Calculated properties

r²SCAN ΔSCF on r²SCAN+rVV10 geometries predicts that a surface Al atom (bonded to 3 O, and to I of the adsorbate; 0.4 Å above the adsorbate-free surface's top heavy atom; one of 3 alike) beside reacted HfI4 (split into HfI3 (on Al and O) and I (on Al)) on bare α-Al2O3(0001) (coverage 0.73 per nm²) (remark: its lab check passed, but had no case like this; its calibration, in a metal, may not carry over; other products may be lower) has a core-level Al 2p3/2 binding energy (from the vacuum level of the adsorbate-free surface, calibrated to one measured line) of 79.05 eV.